NbMoCN (P3m1) / DFT (PBE) / electronic DOS in a window of about ±0.2 eV centered on the Fermi energy 0.314 states/eV per atom
rhombohedral Bi (R-3m) / DFT-LDA / electronic DOS in a window of about ±0.2 eV centered on the Fermi energy 0.081 states/eV per atom / ΔE (vs. Cmce phase) -94.30 meV atom⁻¹